First-principles data

According to TASK, hexagonal HfBe<sub>2</sub> (#191) (remark: not checked against measurements; the lattice has imaginary phonons at 295 K in one or more functionals) has a ρ₀λ product along a (constant mean free path approximation) of 10.2 ×10⁻¹⁶ Ω m², a ρ₀λ product along c (constant mean free path approximation) of 7.20 ×10⁻¹⁶ Ω m² and a (ρ₀λ)_avg, average over transport directions, constant mean free path of 8.95 ×10⁻¹⁶ Ω m². At the r²SCAN level, hcp magnesium (r2SCAN-optimized geometry) shows a ρ₀λ product along a (constant mean free path approximation) of 10.9 ×10⁻¹⁶ Ω m², a ρ₀λ product along c (constant mean free path approximation) of 9.73 ×10⁻¹⁶ Ω m² and a resistivity times electron mean free path (same λ for all states, from the directional mean of the conductivity) of 10.5 ×10⁻¹⁶ Ω m². At the r²SCAN level, hexagonal BaCuSb (#194) (r2SCAN-optimized geometry) (remark: without dispersion, so weakly bound layers or chains may lie too far apart; its Fermi surface is small, so slight doping could change this greatly; it has a gap, or nearly one, in some functional, so may be no metal) shows a ρ₀λ product along a (constant mean free path approximation) of 310 ×10⁻¹⁶ Ω m², a ρ₀λ product along c (constant mean free path approximation) of 698 ×10⁻¹⁶ Ω m² and a resistivity times electron mean free path (same λ for all states, from the directional mean of the conductivity) of 380 ×10⁻¹⁶ Ω m². According to HSE, tetragonal Ba<sub>3</sub>Ir<sub>4</sub>Ge<sub>16</sub> (#139) (r2SCAN-optimized geometry) has a ρ₀λ product along a (constant mean free path approximation) of 21.7 ×10⁻¹⁶ Ω m², a ρ₀λ product along c (constant mean free path approximation) of 29.4 ×10⁻¹⁶ Ω m² and a resistivity times electron mean free path (same λ for all states, from the directional mean of the conductivity) of 23.7 ×10⁻¹⁶ Ω m². At the r2SCAN + spin-orbit coupling level, hexagonal Zr<sub>5</sub>Pb<sub>3</sub>Si (#193) (r2SCAN-optimized geometry) shows a ρ₀λ product along a (constant mean free path approximation) of 32.2 ×10⁻¹⁶ Ω m², a ρ₀λ product along c (constant mean free path approximation) of 16.4 ×10⁻¹⁶ Ω m² and a resistivity times electron mean free path (same λ for all states, from the directional mean of the conductivity) of 24.3 ×10⁻¹⁶ Ω m². At the LAK level, tetragonal LaCu<sub>2</sub>Ge<sub>2</sub> (#139) (r2SCAN-optimized geometry) shows a ρ₀λ product along a (constant mean free path approximation) of 17.2 ×10⁻¹⁶ Ω m², a ρ₀λ product along c (constant mean free path approximation) of 13.6 ×10⁻¹⁶ Ω m² and a resistivity times electron mean free path (same λ for all states, from the directional mean of the conductivity) of 15.8 ×10⁻¹⁶ Ω m². According to r2SCAN + spin-orbit coupling, trigonal Pd<sub>13</sub>Tl<sub>9</sub> (#164) (r2SCAN-optimized geometry) has a ρ₀λ product along a (constant mean free path approximation) of 26.7 ×10⁻¹⁶ Ω m², a ρ₀λ product along c (constant mean free path approximation) of 27.2 ×10⁻¹⁶ Ω m² and a resistivity times electron mean free path (same λ for all states, from the directional mean of the conductivity) of 26.8 ×10⁻¹⁶ Ω m². According to HSE, CrB-type ZrAl (Cmcm) (r2SCAN structure, axes a < c < b) has a ρ₀λ product along a (constant mean free path approximation) of 7.31 ×10⁻¹⁶ Ω m², a resistivity–mean free path product for transport along b, constant-λ approximation of 23.3 ×10⁻¹⁶ Ω m², a ρ₀λ product along c (constant mean free path approximation) of 21.5 ×10⁻¹⁶ Ω m² and a resistivity times electron mean free path (same λ for all states, from the directional mean of the conductivity) of 13.3 ×10⁻¹⁶ Ω m².